1. clean Ta(110), reacted trisilylamine (split into H3NSi3 (on Ta) and 6 × H (on Ta)), 0.81 nm⁻² coverage: r²SCAN on r²SCAN+rVV10 geometries (remark: other products may be lower) work function (WF) of the surface with the adsorbed species 4.46 eV
2. O-precovered Ru(0001) (0.25 ML, hcp sites, 2×2), intact adsorbed SiH2(NHtBu)2, 0.57 nm⁻² coverage: r²SCAN on r²SCAN+rVV10 geometries (remark: at best metastable, as a reacted form is lower) work function (WF) of the surface with the adsorbed species 4.47 eV
3. clean Co(0001), adsorbed product of the step Mo(CO)6 → Mo(CO)5* + CO*, 1.19 nm⁻² coverage: r²SCAN on r²SCAN+rVV10 geometries (remark: the product may have lower forms) work function (WF) of the surface with the adsorbed species 5.50 eV
4. Ir(111), with a quarter layer of O in fcc hollows (2×2), intact adsorbed (1,5-cyclooctadiene)(ethylcyclopentadienyl)iridium, coverage 0.98 per nm²: r²SCAN on r²SCAN+rVV10 geometries work function (WF) of the surface with the adsorbed species 3.83 eV
5. W(110)-(2×1) with 0.5 ML of O in threefold hollow sites, adsorbed product of the step Hf(NMe2)4 → Hf(NMe2)3* + NMe2*, 0.88 nm⁻² coverage: r²SCAN on r²SCAN+rVV10 geometries (remark: the product may have lower forms) work function (WF) of the surface with the adsorbed species 3.63 eV
6. bare (100) face of TiN, intact adsorbed SiCl2, 0.86 nm⁻² coverage: r²SCAN on r²SCAN+rVV10 geometries work function (WF) of the surface with the adsorbed species 3.42 eV
7. clean Cu(100), intact adsorbed O2, 0.99 nm⁻² coverage: r²SCAN on r²SCAN+rVV10 geometries work function (WF) of the surface with the adsorbed species 5.01 eV